Computed values

| formula | symmetry | system | method | remark | ionization energy [eV] |
|---|---|---|---|---|---|
| 3R-MoSSe | R3m | sheet, 3 layers | HSE06@PBE | doubtful | 6.00 |
| Ga₆Te₂SeS₃ | - | 2D form | DFT (LDA) | doubtful | 6.01 |
| alpha-germanium telluride | R3m | (11-20) surface plane, film thickness 8.3 Å | HSE06@PBE | - | 4.71 |
| Sb₂Se₂Te | R3m | 2D form, 1-layer | DFT (LDA) | doubtful | 5.55 |
| α-lead(II) oxide | - | 2D form, N = 2 layers | RPBE | - | 4.15 |
| AlGa₂P₂As | Cm | (010) surface plane, film thickness 7.8 Å | PBE0@PBE | - | 6.16 |
| BiSbTe₃ | R3m | 2D form, N = 3 layers | PBE+D3(BJ) | doubtful | 4.68 |
| Al8Te4SeS3 | - | sheet | optB86b-vdW | doubtful | 5.23 |